compound & space group & system & method & remark & substitutional energy [eV] \\
\hline
Cd5ZnTe6 & R3 & Se substitutional on Te (Se(Te)) (site 3 of 4), 1/12 substitution & DFT-PBEsol & - & -0.4 \\
Bi3Te2S & P-3m1 & Ni substitutional on Bi (Ni(Bi)) (next to 3 S), 1/18 substitution & rVV10 & doubtful & 1.7 \\
HgGa4Sb4Te & R3m & Bi substitutional on Sb (Bi(Sb)) (site 3 of 4), 1/16 substitution & r2SCAN+D3(BJ)-ATM+SOC & doubtful: it includes the strain energy of another functional's geometry & 0.5 \\
purple plague (AuAl2) & Fm-3m & Mn substituting for Al, 1 in 16 & DFT (LDA) & doubtful: it includes the strain energy of another functional's geometry & 1.9 \\
Mo7RuN8 & P3m1 & F substitutional on N (F(N)) (site 4 of 4), 1/16 substitution & DFT-PBEsol & - & 0.9 \\
CaGeO3 wollastonite & - & Cd substitutional on Ge (Cd(Ge)) (site 2 of 3), 1/6 substitution & DFT-PBEsol & - & 6.6 \\
ordered Hf0.125Ti0.875N & C2/m & Zr substitutional on Ti (Zr(Ti)) (site 4 of 4), 1/21 substitution & DFT-HSE06 & doubtful: the cells may differ in a second way, such as a distortion that only some of them made, so their differences needn't come from the stated change & 0.3 \\
Ti6PdIn & Pm-3 & Pt substitutional on Pd (Pt(Pd)), 1/4 substitution & MACE-MPA-0 (machine-learned potential) & - & -1.3 \\
chalcopyrite AgGaSe2 & I-42d & Cd substituting for Ag, 1 in 10 & mBEEF & doubtful: it includes the strain energy of another functional's geometry & 0.4 \\
ordered ZnS0.5Se0.5 & Cm & P substitutional on S (P(S)) (site 1 of 3), 1/9 substitution & DFT-HSE06 & doubtful: it includes the strain energy of another functional's geometry & 2.8 \\
Ca2PdZn4Si3 & P-4m2 & Al substitutional on Zn (Al(Zn)) (site 1 of 3), 1/12 substitution & DFT-r2SCAN & - & 0.0 \\
Nb4VRu & P4/mmm & Pd substitutional on Ru (Pd(Ru)), 1/4 substitution & DFT-r2SCAN & - & 0.7 \\
Sr2Ir3AgSn4 & P-4m2 & Cd substitutional on Ag (Cd(Ag)), 1/4 substitution & MACE-MPA-0 (machine-learned potential) & - & 0.3 \\
ZrAuAl2 & P4/mmm & Pd substitutional on Au (Pd(Au)), 1/8 substitution & DFT-HSE06 & - & -0.5 \\
Ag4Cu3Al & R3m & Pd substitutional on Ag (Pd(Ag)) (site 1 of 4), 1/16 substitution & DFT-r2SCAN & - & -0.5 \\
Sn4Ge2STe5 & P3m1 & Cl substitutional on Te (Cl(Te)) (site 5 of 5), 1/20 substitution & DFT-HSE06 & doubtful: it includes the strain energy of another functional's geometry & 0.2 \\
K2B2S7 & P-1 & Sr substituting for K, 1 in 8 & DFT-PBEsol & - & -0.5 \\
AgCuZnSnSe4 & I-4 & Ge substitutional on Sn (Ge(Sn)), 1/4 substitution & rev-vdW-DF2 & doubtful: it includes the strain energy of another functional's geometry & 0.4 \\
CrAu6In & P4/mmm & Co substitutional on Cr (Co(Cr)), 1/4 substitution & DFT-r2SCAN & not the ground state; doubtful & 0.7 \\
CaGe2 & P-3m1 & Hf substituting for Ca (7-fold site), 1 in 12 & r2SCAN+SOC & doubtful: it includes the strain energy of another functional's geometry & 2.3 \\
half-Heusler TiPtGe & - & Pb substitutional on Ge (Pb(Ge)), 1/8 substitution & r2SCAN+rVV10 & - & 1.4 \\
Pt9Zn2Sn & P4/mmm & Au substitutional on Pt (Au(Pt)) (site 1 of 4), 1/18 substitution & DFT-HSE06 & doubtful: it includes the strain energy of another functional's geometry & 0.6 \\
CdAs2 & I4122 & Bi substitutional on Cd (Bi(Cd)), 1/8 substitution & MS-PBEl & doubtful: it includes the strain energy of another functional's geometry & 1.3 \\
rhombohedral Bi & - & Ge on a lattice site (Ge(Bi)), 1/32 substitution & DFT-PBEsol & doubtful & 0.6 \\
Cu2ZnSnS4 & I-42m & Be substitutional on Sn (Be(Sn)), 1/4 substitution & SevenNet-0 (machine-learned potential) & - & -0.7 \\
TlBiSSe & R3m & Pb substitutional on Tl (Pb(Tl)), 1/7 substitution & PET-OMAD-S (machine-learned potential) & - & 0.1 \\
LaScGa2 & P4/mmm & Hf substitutional on La (Hf(La)), 1/8 substitution & DFT-PBEsol & - & 1.2 \\
MgY2HfO6 & P21/c & P substituting for O (site 3 of 3), 1 in 24 & optB88-vdW & doubtful: it includes the strain energy of another functional's geometry & 8.5 \\
SrPd2Bi & R-3m & Mg substitutional on Bi (Mg(Bi)), 1/8 substitution & WC & doubtful: it includes the strain energy of another functional's geometry & 0.0 \\
Y8CSe3S4 & R-3m & La substitutional on Y (La(Y)) (next to 3 S and 3 Se), 1/16 substitution & DFT-r2SCAN & - & -0.1 \\
Lu3Au3Sb4 & I-43d & Sc substituting for Lu, 1 in 12 & DFT-HSE06 & doubtful: it includes the strain energy of another functional's geometry & 0.4 \\
Sc10Sb3Te3 & P-62m & Bi substituting for Sc (next to 3 Sb, 2 Sc and 3 Te), 1 in 20 & DFT-HSE06 & - & 1.9 \\